r2SCAN+rVV10 predicts that Pmmn Cu3Ge(100) on P63mc BeO(10-10) (remark: this method failed a lab check: work of separation) has an ideal work of separation of 0.867 J/m^2.
r2SCAN+rVV10 gives Fm-3m RbI(110) on P-3m1 SnSe2(0001) an ideal work of separation of 0.214 J/m^2, a shortest interatomic distance across the interface of 3.57 Å and an interfacial dipole of -0.405 eV.
r2SCAN+rVV10 gives a ScPd₃(111) (Pm3̄m)/Sr₃V₂O₈(0001) (R3̄m) junction (remark: this method failed a lab check: work of separation) an ideal work of separation of 1.11 J/m^2.
r2SCAN+rVV10 gives an AlF₃(0001) (R3̄c)/PtF₄(100) (Fdd2) junction an ideal work of separation of 1.71 J/m^2, a shortest interatomic distance across the interface of 1.92 Å and an interfacial dipole of 0.423 eV.